Calculated properties

orthorhombic Al₂Y₃Si₂ in #71 by r2SCAN => bulk modulus B0 83 GPa
monoclinic AgCuSr₂ in #11 by r2SCAN => bulk modulus B0 30 GPa